{"formula": "monoclinic VHf3S8", "sg": "P2/m, no. 10", "case": "Ta(Hf) (site 1 of 3), 1 in every 6 substituted", "xc": "rVV10", "average DOS within approximately ±0.4 eV of the Fermi level [states/eV per atom]": 0.384, "spin polarization near the Fermi level [%]": 59.51, "net spin magnetic moment per cell [Bohr magnetons]": 2.334, "maximum local spin moment [Bohr magnetons]": 1.152}
{"formula": "orthorhombic Hg2Ba", "sg": "Imma, no. 74", "xc": "DFT (LDA)", "average DOS within approximately ±0.4 eV of the Fermi level [states/eV per atom]": 0.633}
{"formula": "tetragonal Zn3Au4Sc", "sg": "P4/mmm, no. 123", "case": "V(Zn)⁰ (site 3 of 3), supercell of 32 atoms", "xc": "WC", "average DOS within approximately ±0.4 eV of the Fermi level [states/eV per atom]": 0.378}
{"formula": "orthorhombic Ir7Nb5", "sg": "Pmm2, no. 25", "case": "Fe(Ir) (site 5 of 5), 1 in every 14 substituted", "xc": "DFT (PBEsol)", "average DOS within approximately ±0.4 eV of the Fermi level [states/eV per atom]": 0.847, "spin polarization near the Fermi level [%]": -3.44, "net spin magnetic moment per cell [Bohr magnetons]": 1.515, "maximum local spin moment [Bohr magnetons]": 1.750}
{"formula": "orthorhombic SnAg6Au5", "sg": "Immm, no. 71", "case": "V(Au)⁰ (site 2 of 3), supercell of 36 atoms", "xc": "v2-sregTM", "average DOS within approximately ±0.4 eV of the Fermi level [states/eV per atom]": 0.289}
{"formula": "rhombohedral InAg5", "sg": "R32, no. 155", "xc": "OFR2", "average DOS within approximately ±0.4 eV of the Fermi level [states/eV per atom]": 0.288}
{"formula": "rhombohedral Ti4HfC2N3", "sg": "R3m, no. 160", "case": "V(C)⁰ (next to 6 Ti), supercell of 40 atoms", "xc": "r2SCAN+SOC", "average DOS within approximately ±0.4 eV of the Fermi level [states/eV per atom]": 0.331}
{"formula": "infinite-layer CuCaO2", "case": "Ta(Ca), 1 in every 8 substituted", "xc": "r2SCAN+D3(BJ)+SOC", "average DOS within approximately ±0.4 eV of the Fermi level [states/eV per atom]": 0.194}